Relaxed structures from a DFT study of these cases:
- bis(ethylcyclopentadienyl)ruthenium adsorbed on a full inhibitor layer of (dimethylamino)trimethylsilane (bound by SiMe3(NMe2) + H* → SiC3H9* + C2H7N; 2.8 per nm²) on wurtzite CoO(0001) with 5.7 bridging OH per nm² (a model of cobalt's native oxide)
- the reaction Ru(EtCp)2 → C14H17Ru* + H* (by C-H scission, and then H2O leaves to the gas; Ru(EtCp)2 = bis(ethylcyclopentadienyl)ruthenium) at a full inhibitor layer of (dimethylamino)trimethylsilane (bound by SiMe3(NMe2) + H* → SiC3H9* + C2H7N; 2.8 per nm²) on wurtzite CoO(0001) with 5.7 bridging OH per nm² (a model of cobalt's native oxide)
- the reaction O-H* + Ru(EtCp)2 → O-Ru(EtCp)* + EtCpH (Ru(EtCp)2 = bis(ethylcyclopentadienyl)ruthenium) at a full inhibitor layer of (dimethylamino)trimethylsilane (bound by SiMe3(NMe2) + H* → SiC3H9* + C2H7N; 2.8 per nm²) on wurtzite CoO(0001) with 5.7 bridging OH per nm² (a model of cobalt's native oxide)
- the reaction O-[C3H9Si]* + Ru(EtCp)2 → O-Ru(EtCp)* + [C3H9Si]EtCp (Ru(EtCp)2 = bis(ethylcyclopentadienyl)ruthenium) at a full inhibitor layer of (dimethylamino)trimethylsilane (bound by SiMe3(NMe2) + H* → SiC3H9* + C2H7N; 2.8 per nm²) on wurtzite CoO(0001) with 5.7 bridging OH per nm² (a model of cobalt's native oxide)
- bis(ethylcyclopentadienyl)ruthenium adsorbed on a full inhibitor layer of (dimethylamino)trimethylsilane (bound by SiMe3(NMe2) + H* → SiC3H9* + C2H7N; 2.8 per nm²), less one molecule per cell, on wurtzite CoO(0001) with 5.7 bridging OH per nm² (a model of cobalt's native oxide)
- the reaction Ru(EtCp)2 → C14H17Ru* + H* (by C-H scission, and then H2O leaves to the gas; Ru(EtCp)2 = bis(ethylcyclopentadienyl)ruthenium) at a full inhibitor layer of (dimethylamino)trimethylsilane (bound by SiMe3(NMe2) + H* → SiC3H9* + C2H7N; 2.8 per nm²), less one molecule per cell, on wurtzite CoO(0001) with 5.7 bridging OH per nm² (a model of cobalt's native oxide)
- the reaction O-H* + Ru(EtCp)2 → O-Ru(EtCp)* + EtCpH (Ru(EtCp)2 = bis(ethylcyclopentadienyl)ruthenium) at a full inhibitor layer of (dimethylamino)trimethylsilane (bound by SiMe3(NMe2) + H* → SiC3H9* + C2H7N; 2.8 per nm²), less one molecule per cell, on wurtzite CoO(0001) with 5.7 bridging OH per nm² (a model of cobalt's native oxide)
- the reaction O-[C3H9Si]* + Ru(EtCp)2 → O-Ru(EtCp)* + [C3H9Si]EtCp (Ru(EtCp)2 = bis(ethylcyclopentadienyl)ruthenium) at a full inhibitor layer of (dimethylamino)trimethylsilane (bound by SiMe3(NMe2) + H* → SiC3H9* + C2H7N; 2.8 per nm²), less one molecule per cell, on wurtzite CoO(0001) with 5.7 bridging OH per nm² (a model of cobalt's native oxide)

They can include metastable forms and reference structures, such as a clean host or a free molecule. Learned potentials proposed many of the starting structures, and made any amorphous part.

A slab (C26Co48H64O55RuSi4), relaxed in r2SCAN+rVV10 with the first 40 atoms held:
198
Lattice="12.7368 0 0 -6.3684 11.0304 0 0 0 30" pbc="T T F"
H 1.754 0.906 6
H 8.122 0.905 6.001
H 0.161 3.662 6
H 6.529 3.664 6.001
H -1.429 6.42 6.001
H 4.937 6.42 6
H -3.023 9.176 6.001
H 3.343 9.177 6.001
O 1.616 0.841 6.953
O 7.983 0.842 6.953
O 4.662 0.851 7.036
O 11.029 0.853 7.035
O 0.023 3.599 6.952
O 3.07 3.609 7.035
O 6.391 3.6 6.953
O 9.437 3.61 7.036
O -1.568 6.356 6.953
O 1.477 6.366 7.035
O 4.799 6.357 6.953
O 7.845 6.368 7.035
O -3.161 9.113 6.953
O -0.115 9.124 7.035
O 3.206 9.114 6.953
O 6.253 9.125 7.036
Co -0.131 1.685 7.573
Co 6.237 1.686 7.574
Co -1.722 4.443 7.574
Co 4.645 4.444 7.575
Co -3.314 7.199 7.574
Co 3.053 7.201 7.575
Co -4.906 9.958 7.574
Co 1.461 9.959 7.574
Co 3.227 1.888 7.74
Co 9.595 1.89 7.74
Co 1.635 4.645 7.739
Co 8.002 4.647 7.74
Co 0.044 7.403 7.741
Co 6.411 7.405 7.74
Co -1.549 10.16 7.74
Co 4.818 10.162 7.739
O 6.283 1.844 9.53
O -0.006 1.857 9.496
O -1.677 4.552 9.531
O 4.779 4.575 9.532
O -3.214 7.328 9.505
O 3.128 7.351 9.516
O -4.819 10.101 9.509
O 1.528 10.162 9.517
O 3.197 1.885 9.69
O 9.546 1.855 9.714
O 1.616 4.634 9.699
O 7.946 4.585 9.729
O 0.021 7.386 9.706
O 6.395 7.373 9.689
O -1.558 10.134 9.687
O 4.804 10.106 9.685
Co 1.575 0.914 10.128
Co -0.031 3.698 10.131
Co -1.614 6.41 10.121
Co 4.743 6.435 10.113
Co -3.202 9.19 10.092
Co 3.122 9.213 10.094
Co 7.865 0.958 10.202
Co 11.181 0.939 10.284
Co 6.321 3.627 10.288
Co 4.753 0.935 10.404
Co 3.207 3.721 10.389
Co 9.529 3.686 10.433
Co 1.599 6.464 10.41
Co 7.975 6.452 10.357
Co 0.016 9.234 10.407
Co 6.391 9.206 10.393
O 1.615 0.823 12.047
O -0.044 3.598 12.045
O -1.616 6.29 12.039
O 4.721 6.418 12.032
O -3.18 9.073 11.994
O 3.073 9.191 12.009
O 7.826 1.011 12.144
O 11.26 0.916 12.244
O 4.678 0.878 12.346
O 6.37 3.493 12.26
O 7.953 6.484 12.335
O 3.212 3.752 12.358
O 1.571 6.428 12.403
O 0.034 9.231 12.378
O 6.417 9.21 12.36
O 9.471 3.659 12.493
Co 9.527 1.715 12.749
Co 0.126 1.833 12.742
Co 4.88 4.642 12.726
Co -3.105 7.319 12.729
Co 3.202 7.411 12.715
Co -1.541 4.545 12.825
Co -4.639 10.081 12.76
Co 1.635 10.214 12.796
Co 3.074 1.827 12.939
Co 7.785 4.638 12.897
Co -0.128 7.298 12.933
Co 4.676 10.066 12.898
Co 1.455 4.534 13.042
Co 6.234 7.331 13.027
Co -1.735 10.018 13.045
Co 6.281 1.7 13.166
O 9.489 0.009 14.018
O 1.502 2.617 14.048
O -1.709 8.074 14.018
O 4.55 8.254 13.981
O -0.193 5.197 14.203
O 6.169 5.556 14.188
O -3.341 10.586 14.256
H 4.46 8.254 14.936
H 1.47 2.583 15.007
H -1.765 8.078 14.976
H 6.08 0.016 15.078
C 5.904 1.108 15.097
H 3.47 4.61 15.053
H 6.974 8.916 15.143
H 12.342 0.321 15.21
H 4.809 1.195 15.164
H 8.911 2.649 15.33
H -4.389 7.817 15.312
H 10.679 2.626 15.369
H 4.438 3.184 15.441
Si 9.875 0.329 15.583
H -2.647 6.251 15.694
H 1.77 6.861 15.711
H 0.366 7.918 15.714
C -4.877 8.699 15.745
C 9.776 2.188 15.814
C 4.218 4.206 15.751
Si 5.667 5.399 15.753
Si -0.256 5.484 15.817
Si -3.642 10.114 15.798
C 5.287 10.976 15.977
H 5.483 9.915 16.116
C 0.78 7.008 16.158
H 1.313 1.076 16.348
H 6.534 2.774 16.305
H 7.886 4.38 16.323
H 3.868 7.079 16.299
H 1.446 10.185 16.315
H 7.584 1.408 16.421
C 6.538 1.69 16.375
C -2.03 5.671 16.385
H -1.219 9.75 16.412
H -2.489 4.684 16.466
H -0.067 3.13 16.611
H 1.523 3.919 16.637
C 4.889 6.874 16.63
H 5.479 7.79 16.612
H 3.732 4.177 16.728
H 2.903 9.256 16.665
C 2.473 10.263 16.675
C 2.156 0.556 16.798
C 0.456 4.069 16.818
C 7.145 5.002 16.825
H -2.189 8.302 16.763
H 7.532 8.423 16.752
C -2.191 9.394 16.753
H 11.924 0.445 16.915
H 2.989 1.258 16.894
H 9.76 2.478 16.869
H 7.638 5.941 17.095
H 0.922 7.199 17.226
H -2.092 6.137 17.373
C 5.922 1.341 17.711
H 6.857 4.492 17.747
H 4.809 6.577 17.683
H 2.452 10.601 17.711
H 1.864 0.267 17.813
H -2.279 9.706 17.797
H 0.338 4.27 17.888
H 4.598 3.1 18.113
H 0.424 10.379 18.264
C 4.971 2.141 18.43
C 6.154 0.177 18.517
H 8.946 3.549 18.698
H 10.059 1.066 18.785
C 4.599 1.467 19.633
C 8.501 3.179 19.61
C 5.335 0.246 19.686
Ru 6.722 1.917 19.701
C 9.948 1.028 19.873
H 4.153 9.967 19.921
H 2.405 10.247 20.007
H 7.033 4.791 20.135
H 10.894 1.408 20.282
C 8.847 1.958 20.273
C 3.379 10.619 20.33
H 3.891 1.82 20.367
C 7.489 3.841 20.37
H -1.09 10.532 20.466
C 8.031 1.871 21.447
H 3.421 10.541 21.418
C 7.198 3.03 21.508
H 8.044 1.068 22.167
H 6.476 3.251 22.279

A slab (C23Co48H58O56RuSi3), relaxed in r2SCAN+rVV10 with the first 40 atoms held:
189
Lattice="12.7368 0 0 -6.3684 11.0304 0 0 0 30" pbc="T T F"
H 1.754 0.906 6
H 8.122 0.905 6.001
H 0.161 3.662 6
H 6.529 3.664 6.001
H -1.429 6.42 6.001
H 4.937 6.42 6
H -3.023 9.176 6.001
H 3.343 9.177 6.001
O 1.616 0.841 6.953
O 7.983 0.842 6.953
O 4.662 0.851 7.036
O 11.029 0.853 7.035
O 0.023 3.599 6.952
O 3.07 3.609 7.035
O 6.391 3.6 6.953
O 9.437 3.61 7.036
O -1.568 6.356 6.953
O 1.477 6.366 7.035
O 4.799 6.357 6.953
O 7.845 6.368 7.035
O -3.161 9.113 6.953
O -0.115 9.124 7.035
O 3.206 9.114 6.953
O 6.253 9.125 7.036
Co -0.131 1.685 7.573
Co 6.237 1.686 7.574
Co -1.722 4.443 7.574
Co 4.645 4.444 7.575
Co -3.314 7.199 7.574
Co 3.053 7.201 7.575
Co -4.906 9.958 7.574
Co 1.461 9.959 7.574
Co 3.227 1.888 7.74
Co 9.595 1.89 7.74
Co 1.635 4.645 7.739
Co 8.002 4.647 7.74
Co 0.044 7.403 7.741
Co 6.411 7.405 7.74
Co -1.549 10.16 7.74
Co 4.818 10.162 7.739
O -0.063 1.822 9.521
O 6.329 1.839 9.509
O -1.635 4.594 9.516
O 4.722 4.587 9.517
O -3.233 7.342 9.518
O 3.128 7.336 9.519
O -4.831 10.104 9.513
O 1.545 10.097 9.514
O 3.215 1.867 9.699
O 9.596 1.871 9.702
O 1.616 4.614 9.704
O 7.991 4.633 9.701
O 0.036 7.369 9.703
O 6.403 7.39 9.704
O -1.563 10.131 9.696
O 4.803 10.14 9.706
Co 1.561 0.925 10.111
Co 7.941 0.923 10.092
Co -0.033 3.671 10.13
Co 6.341 3.689 10.114
Co -1.622 6.442 10.129
Co 4.751 6.441 10.107
Co -3.219 9.197 10.115
Co 3.158 9.189 10.119
Co 4.795 0.941 10.387
Co 11.151 0.936 10.435
Co 3.19 3.697 10.417
Co 9.565 3.709 10.404
Co 1.601 6.444 10.421
Co 7.972 6.465 10.42
Co 0.009 9.206 10.402
Co 6.378 9.225 10.425
O 7.957 0.845 12.011
O 1.562 0.86 12.026
O 6.346 3.609 12.036
O 4.768 6.374 12.03
O -3.233 9.118 12.03
O 3.149 9.093 12.04
O -0.04 3.577 12.053
O -1.619 6.381 12.054
O 4.801 0.91 12.354
O 11.108 0.892 12.437
O 3.188 3.68 12.399
O 9.55 3.695 12.378
O 1.577 6.4 12.413
O 7.945 6.436 12.412
O 0.002 9.172 12.376
O 6.358 9.217 12.405
Co 6.445 1.819 12.703
Co -1.53 4.598 12.726
Co 4.846 4.6 12.72
Co 3.241 7.311 12.733
Co 1.646 10.097 12.704
Co 0.049 1.794 12.756
Co -3.135 7.357 12.758
Co -4.714 10.125 12.757
Co 3.076 1.763 13.029
Co 9.406 1.779 13.007
Co 1.444 4.505 13.046
Co 7.817 4.542 13.038
Co 6.237 7.307 13.019
Co -1.721 10.041 13.01
Co -0.13 7.271 13.052
Co 4.596 10.035 13.068
O 1.416 2.595 14.087
O 7.807 2.627 14.053
O 4.6 8.136 14.077
O -1.77 8.164 14.073
O -3.313 10.934 14.058
O -0.214 5.311 14.193
O 6.165 5.337 14.192
O 2.881 10.799 14.214
H 1.355 2.476 15.038
H 7.685 2.459 14.99
H 4.489 7.991 15.02
H -1.947 8.164 15.017
H -3.477 10.827 15
H 5.332 2.467 15.214
H 2.276 7.919 15.209
H -0.905 2.431 15.335
H 3.857 3.437 15.265
H 0.656 8.622 15.283
H 10.324 3.341 15.374
H 6.138 9.432 15.414
H 6.47 0.485 15.484
C 4.833 3.285 15.742
Si -0.509 4.889 15.748
Si 5.812 4.888 15.727
H 8.046 7.558 15.685
C 1.653 8.644 15.742
Si 2.332 10.4 15.704
C -1.425 3.25 15.842
H 3.795 6.296 16.006
C 7.06 9.549 15.965
H -2.53 6.31 16.058
C -4.66 8.556 16.104
H 8.166 4.165 16.217
C 7.233 0.405 16.266
H 1.846 4.17 16.287
H 7.495 1.413 16.604
C -1.597 6.15 16.605
C 4.718 6.151 16.575
C -5.24 10.73 16.64
H 0.568 0.62 16.716
C 7.382 4.713 16.746
C 1.087 4.821 16.728
H -1.07 7.104 16.696
H 5.229 7.111 16.702
H 4.648 2.958 16.77
H 1.523 5.823 16.78
H 1.541 8.296 16.775
H 10.47 0.597 16.896
H -1.588 2.957 16.886
C -3.591 9.128 16.862
H 4.502 9.913 16.886
H 7.788 5.697 16.997
C 3.678 10.622 16.98
H 0.396 10.936 17.121
H 4.05 0.812 17.184
H -2.679 8.632 17.159
C -3.938 10.481 17.197
H -1.858 5.818 17.615
H 4.424 5.805 17.571
H 7.189 4.191 17.689
H 2.069 2.19 17.801
H 0.911 4.487 17.754
C 3.321 0.421 17.906
H 3.271 10.519 17.992
Ru 7.367 9.115 18.095
C 2.578 1.581 18.551
H 4.614 8.327 18.738
H -2.465 10.908 18.658
H 6.526 6.428 18.892
H 3.265 2.237 19.089
C 5.59 8.443 19.181
H 1.825 1.217 19.253
C 6.601 7.438 19.265
H -3.527 6.521 19.496
C 6.101 9.63 19.79
C 7.746 7.993 19.922
H 5.579 10.57 19.88
C -3.737 7.26 20.274
H -2.897 7.96 20.277
C -5.312 9.35 20.252
H -4.652 10.042 20.756
H 8.077 5.843 21.636
C 8.895 6.565 21.634
H -2.919 6.035 21.876
H -4.036 7.29 22.426

A slab (C23Co48H58O56RuSi3), relaxed in r2SCAN+rVV10 with the first 40 atoms held:
189
Lattice="12.7368 0 0 -6.3684 11.0304 0 0 0 30" pbc="T T F"
H 1.754 0.906 6
H 8.122 0.905 6.001
H 0.161 3.662 6
H 6.529 3.664 6.001
H -1.429 6.42 6.001
H 4.937 6.42 6
H -3.023 9.176 6.001
H 3.343 9.177 6.001
O 1.616 0.841 6.953
O 7.983 0.842 6.953
O 4.662 0.851 7.036
O 11.029 0.853 7.035
O 0.023 3.599 6.952
O 3.07 3.609 7.035
O 6.391 3.6 6.953
O 9.437 3.61 7.036
O -1.568 6.356 6.953
O 1.477 6.366 7.035
O 4.799 6.357 6.953
O 7.845 6.368 7.035
O -3.161 9.113 6.953
O -0.115 9.124 7.035
O 3.206 9.114 6.953
O 6.253 9.125 7.036
Co -0.131 1.685 7.573
Co 6.237 1.686 7.574
Co -1.722 4.443 7.574
Co 4.645 4.444 7.575
Co -3.314 7.199 7.574
Co 3.053 7.201 7.575
Co -4.906 9.958 7.574
Co 1.461 9.959 7.574
Co 3.227 1.888 7.74
Co 9.595 1.89 7.74
Co 1.635 4.645 7.739
Co 8.002 4.647 7.74
Co 0.044 7.403 7.741
Co 6.411 7.405 7.74
Co -1.549 10.16 7.74
Co 4.818 10.162 7.739
O -0.061 1.818 9.52
O 6.326 1.844 9.509
O -1.633 4.592 9.516
O 4.72 4.592 9.517
O -3.234 7.34 9.519
O 3.127 7.34 9.519
O -4.829 10.098 9.514
O 1.543 10.101 9.514
O 3.213 1.869 9.698
O 9.599 1.869 9.701
O 1.615 4.618 9.703
O 7.992 4.632 9.701
O 0.033 7.372 9.703
O 6.403 7.386 9.705
O -1.566 10.133 9.696
O 4.806 10.137 9.706
Co 1.563 0.92 10.107
Co 7.94 0.929 10.089
Co -0.031 3.668 10.125
Co 6.338 3.694 10.116
Co -1.622 6.441 10.129
Co 4.749 6.445 10.112
Co -3.218 9.194 10.121
Co 3.157 9.193 10.119
Co 4.793 0.944 10.386
Co 11.153 0.933 10.435
Co 3.189 3.701 10.415
Co 9.566 3.707 10.403
Co 1.6 6.448 10.421
Co 7.972 6.462 10.422
Co 0.007 9.21 10.402
Co 6.38 9.22 10.428
O 1.568 0.843 12.021
O 7.952 0.864 12.008
O -0.029 3.565 12.047
O 6.338 3.625 12.038
O 4.76 6.386 12.035
O -3.224 9.113 12.038
O 3.148 9.107 12.041
O -1.62 6.376 12.055
O 4.801 0.913 12.354
O 11.114 0.892 12.435
O 3.185 3.681 12.395
O 9.553 3.694 12.377
O 1.576 6.405 12.412
O 7.945 6.434 12.415
O -0.001 9.178 12.375
O 6.363 9.208 12.409
Co 6.438 1.835 12.702
Co -1.521 4.588 12.713
Co 4.836 4.612 12.727
Co 3.234 7.326 12.736
Co 1.64 10.115 12.691
Co 0.061 1.783 12.751
Co -3.134 7.351 12.766
Co -4.709 10.114 12.766
Co 3.075 1.764 13.021
Co 9.409 1.779 13.016
Co 1.446 4.504 13.043
Co 7.818 4.546 13.04
Co -0.131 7.273 13.044
Co 6.237 7.303 13.032
Co -1.719 10.047 13.016
Co 4.604 10.038 13.07
O 7.798 2.65 14.047
O 1.426 2.58 14.086
O -1.763 8.161 14.081
O 4.59 8.152 14.086
O -3.31 10.933 14.06
O -0.197 5.287 14.182
O 6.139 5.357 14.199
O 2.875 10.827 14.199
H 1.373 2.415 15.031
H 7.666 2.5 14.986
H 4.457 8.029 15.03
H -1.906 8.121 15.03
H -3.457 10.862 15.008
H -0.927 2.389 15.213
H 5.306 2.532 15.192
H 2.152 7.951 15.176
H 0.566 8.732 15.205
H 10.295 3.285 15.325
H 3.833 3.491 15.339
H 6.44 9.024 15.459
H 6.515 0.635 15.613
Si -0.538 4.832 15.717
Si 5.803 4.933 15.745
C 1.548 8.704 15.693
Si 2.326 10.42 15.687
C -1.442 3.182 15.765
C 4.827 3.326 15.773
H -2.584 6.196 15.893
C 7.213 9.502 16.046
H 3.798 6.374 16.097
H -3.975 7.899 16.247
C 7.338 0.52 16.325
H 8.159 4.199 16.265
H 0.025 0.529 16.372
H 1.764 4.061 16.388
C -1.703 6.05 16.526
C -4.29 8.911 16.459
C -5.543 10.85 16.516
H 7.704 1.511 16.612
C 4.743 6.208 16.621
H -1.224 7.017 16.7
H 5.274 7.16 16.733
H 1.391 8.357 16.721
H -1.576 2.847 16.799
H 4.686 2.954 16.793
C 1.018 4.767 16.759
C 7.381 4.792 16.754
H 1.491 5.754 16.773
H 4.523 9.825 16.765
H 7.797 5.789 16.929
H -1.426 9.763 16.885
C 3.695 10.512 16.948
H 10.48 0.493 16.966
C 2.054 0.063 17.208
H 6.92 0.077 17.234
C -3.526 9.892 17.178
H -2.049 5.668 17.489
H 4.492 5.86 17.629
H 2.339 0.993 17.678
H 7.186 4.347 17.734
C -2.141 9.722 17.72
H 0.787 4.499 17.794
H 3.308 10.302 17.949
H -2.048 8.72 18.148
Ru -5.398 9.508 18.232
H 4.686 0.733 18.302
H 4.671 8.41 18.723
C -1.761 10.773 18.755
H -3.282 6.905 18.88
H 6.772 6.791 19.137
C 5.582 8.679 19.234
H -0.797 10.542 19.212
C 6.697 7.819 19.458
H -2.512 10.822 19.546
C 5.887 9.954 19.798
H 5.249 10.824 19.782
C -3.282 6.749 19.96
H 8.788 5.911 20.172
C 7.702 8.55 20.171
H -2.275 6.459 20.266
C -5.544 9.873 20.372
H -2.967 8.79 20.589
C -3.733 8.014 20.679
H -5.024 10.674 20.879
H -3.83 7.81 21.752

A slab (C23Co48H58O56RuSi3), relaxed in r2SCAN+rVV10 with the first 40 atoms held:
189
Lattice="12.7368 0 0 -6.3684 11.0304 0 0 0 30" pbc="T T F"
H 1.754 0.906 6
H 8.122 0.905 6.001
H 0.161 3.662 6
H 6.529 3.664 6.001
H -1.429 6.42 6.001
H 4.937 6.42 6
H -3.023 9.176 6.001
H 3.343 9.177 6.001
O 1.616 0.841 6.953
O 7.983 0.842 6.953
O 4.662 0.851 7.036
O 11.029 0.853 7.035
O 0.023 3.599 6.952
O 3.07 3.609 7.035
O 6.391 3.6 6.953
O 9.437 3.61 7.036
O -1.568 6.356 6.953
O 1.477 6.366 7.035
O 4.799 6.357 6.953
O 7.845 6.368 7.035
O -3.161 9.113 6.953
O -0.115 9.124 7.035
O 3.206 9.114 6.953
O 6.253 9.125 7.036
Co -0.131 1.685 7.573
Co 6.237 1.686 7.574
Co -1.722 4.443 7.574
Co 4.645 4.444 7.575
Co -3.314 7.199 7.574
Co 3.053 7.201 7.575
Co -4.906 9.958 7.574
Co 1.461 9.959 7.574
Co 3.227 1.888 7.74
Co 9.595 1.89 7.74
Co 1.635 4.645 7.739
Co 8.002 4.647 7.74
Co 0.044 7.403 7.741
Co 6.411 7.405 7.74
Co -1.549 10.16 7.74
Co 4.818 10.162 7.739
O -0.06 1.821 9.519
O 6.33 1.843 9.508
O -1.634 4.592 9.517
O 4.721 4.592 9.517
O -3.233 7.339 9.519
O 3.126 7.34 9.52
O -4.83 10.097 9.514
O 1.544 10.099 9.515
O 3.213 1.868 9.698
O 9.599 1.868 9.701
O 1.615 4.619 9.703
O 7.993 4.63 9.702
O 0.032 7.371 9.704
O 6.403 7.386 9.705
O -1.564 10.131 9.696
O 4.807 10.136 9.707
Co 1.562 0.92 10.106
Co 7.942 0.926 10.092
Co -0.031 3.67 10.127
Co 6.339 3.693 10.115
Co -1.622 6.439 10.132
Co 4.748 6.445 10.112
Co -3.217 9.193 10.117
Co 3.158 9.192 10.121
Co 4.794 0.943 10.382
Co 11.155 0.933 10.433
Co 3.189 3.7 10.413
Co 9.567 3.705 10.405
Co 1.6 6.448 10.422
Co 7.972 6.461 10.42
Co 0.008 9.208 10.404
Co 6.38 9.219 10.428
O 1.564 0.842 12.02
O 7.955 0.864 12.011
O 6.334 3.624 12.037
O 4.757 6.389 12.035
O -3.225 9.113 12.033
O 3.151 9.108 12.043
O -0.031 3.571 12.051
O -1.62 6.378 12.058
O 4.802 0.913 12.348
O 11.117 0.892 12.431
O 3.183 3.681 12.393
O 9.555 3.693 12.38
O 1.576 6.407 12.414
O 7.945 6.432 12.412
O 0.003 9.178 12.378
O 6.365 9.204 12.41
Co 6.438 1.832 12.701
Co -1.522 4.592 12.72
Co 4.832 4.613 12.722
Co 3.233 7.328 12.74
Co 1.646 10.116 12.694
Co 0.06 1.787 12.751
Co -3.137 7.353 12.766
Co -4.71 10.112 12.764
Co 3.074 1.762 13.015
Co 9.414 1.778 13.02
Co 1.445 4.507 13.044
Co 7.817 4.544 13.034
Co 6.237 7.301 13.037
Co -1.717 10.046 13.01
Co -0.132 7.274 13.051
Co 4.61 10.038 13.07
O 7.795 2.646 14.045
O -3.308 10.931 14.047
O 1.425 2.584 14.084
O -1.771 8.164 14.081
O 4.59 8.152 14.09
O -0.201 5.299 14.189
O 6.134 5.365 14.191
O 2.894 10.831 14.203
H 1.375 2.421 15.03
H 7.665 2.497 14.984
H 4.458 8.035 15.034
H -1.923 8.137 15.029
H -3.447 10.873 14.998
H -0.942 2.424 15.219
H 5.322 2.533 15.193
H 2.078 7.964 15.159
H 0.529 8.818 15.193
H 3.85 3.489 15.35
H 10.29 3.331 15.35
H 6.504 9.021 15.635
Si -0.523 4.854 15.732
Si 5.825 4.933 15.74
C 1.507 8.739 15.683
Si 2.377 10.41 15.698
H 6.63 0.73 15.758
C -1.446 3.214 15.784
C 4.847 3.327 15.777
H -2.556 6.234 15.973
H 3.837 6.388 16.129
H 8.194 4.21 16.164
C -5.447 9.54 16.167
H 0.155 0.609 16.26
H 1.804 4.098 16.321
C 7.493 0.582 16.413
H -3.921 7.938 16.508
C -5.429 10.932 16.484
H 7.939 1.555 16.646
C -1.645 6.1 16.563
C 4.782 6.204 16.648
C -4.219 8.971 16.619
C 1.051 4.765 16.746
C 7.429 4.774 16.703
H -1.149 7.067 16.677
H 1.332 8.388 16.707
H 4.562 9.641 16.701
H -1.577 2.868 16.815
H 4.714 2.958 16.8
H 1.504 5.759 16.809
H 5.316 7.152 16.779
H 7.843 5.767 16.901
H -1.323 9.911 16.913
C 3.782 10.371 16.923
H 10.635 0.319 16.979
C 2.187 0.193 17.122
C -3.424 10.005 17.215
H 7.117 0.183 17.359
H 2.508 1.164 17.469
H -1.943 5.756 17.558
H 4.529 5.837 17.648
H 7.273 4.291 17.672
C -2.035 9.846 17.749
H 0.845 4.434 17.768
H 3.398 10.14 17.922
H -1.935 8.835 18.157
Ru -5.282 9.799 18.338
H 4.744 0.851 18.388
H -3.55 6.972 18.84
C -1.663 10.874 18.809
H 6.724 6.404 19.006
H 4.951 8.43 19.006
H -0.683 10.659 19.236
H 11.485 0.04 19.546
C 5.79 8.937 19.458
H 8.898 5.413 19.625
H -2.399 10.872 19.616
C 8.756 6.491 19.72
C 5.876 10.332 19.747
C 7.279 6.838 19.842
C 7.002 8.306 19.883
C -4.899 9.328 20.436
C -5.591 10.574 20.351
H -3.418 6.825 20.595
H 1.144 0.498 20.694
H 6.87 6.379 20.751
H -3.918 9.18 20.859
